{"formula": "As₁₆S₁₇", "sg": "P1", "case": "Hf_As center", "xc": "the study of a defect (r²SCAN+rVV10, along one configuration coordinate)", "full width at half maximum of the defect emission at 300 K [eV]": 0.34, "Huang-Rhys factor of the defect": 25.7}
{"formula": "alpha-SrTa₂O₆", "xc": "r²SCAN+rVV10", "total magnetic moment per atom [μB per atom]": 0.00}
{"formula": "Sr₃GaO", "sg": "Pm3̄m", "xc": "DFT (r2SCAN)", "theoretical density [g cm⁻³]": 4.30, "energy relative to competing phases [meV/atom]": 26, "cohesive energy [eV atom⁻¹]": 3.58, "total density of states (TDOS) at E_F [per eV per atom]": 0.41}
{"formula": "K₂AuBi", "sg": "Cmcm", "xc": "r²SCAN+rVV10", "bulk modulus B [GPa]": 19}